First-principles data

| Crystal | Space group | Case | Method | Result |
|---|---|---|---|---|
| ordered Al0.5Ga1.5O3 | No. 146 | biaxially strained by -1.5% in the (0001) plane | GGA-PBE | volume 9.6 Å³/atom |
| WSi3C4 | No. 156 | biaxially strained by +1.5% in the (0001) plane | r²SCAN | density of states within about 0.4 eV of the Fermi level 0.176 states/eV per atom; energy relative to the unstrained cell 8.022 meV/atom; mean in-plane stress, positive in tension 7.615 GPa |
| RuMn3Te8 | R-3 | - | r²SCAN | density of states within about 0.4 eV of the Fermi level 0.580 states/eV per atom; spin polarisation near the Fermi level -7.63 %; largest spin moment on one atom 3.291 μB |
| ordered Ta0.5Nb0.5N | No. 156 | - | PET-OMAD-S (machine-learned potential) | bulk modulus 249 GPa |